Simulation summary

WC gives the barium lanthanum tantalum oxide Ba2LaTaO6 (space group C2/m, No. 12) a computed smallest direct gap of 3.620 eV.
PBEsol+D3(BJ) predicts that GaAl4As2Sb3 (space group I-4m2) (-1.5% biaxial strain in the (001) plane) has a computed smallest direct gap of 1.095 eV.
HSE06 predicts that Sn3Ge2Si7 (space group P3m1, No. 156) ((11-20) plane strained biaxially by -2%) has a computed smallest direct gap of 0.604 eV.
GW (G₀W₀@r2SCAN) gives Si4H8N2S2 (space group C2/c, No. 15) a computed smallest direct gap of 5.555 eV.